Simulation summary

formula	symmetry	method	remark	mean electron mass [electron masses]
MgCd2SSe2	Imm2	DFT (PBEsol)	-	0.13
MgCd$_3$Zn$_2$Te$_2$S$_4$	Cm, #8	DFT (r2SCAN)	-	0.17
Cs$_2$In$_2$As$_2$O	C2/m, #12	DFT-LDA	-	0.14
Ba$_2$Ge$_6$Te$_7$Se	Cm, #8	DFT (PBEsol)	-	0.34
Sr$_3$V$_2$O$_8$	C2, #5	DFT (PBEsol)	doubtful	2.02
weberite-type Na$_2$NiCrF$_7$	-	DFT (PBEsol)	-	2.42
NaLiInGaS$_4$	I$\bar{4}$, #82	DFT (PBEsol)	-	0.30
YInGa$_2$Al$_2$N$_6$	C2, #5	DFT (PBEsol)	-	0.22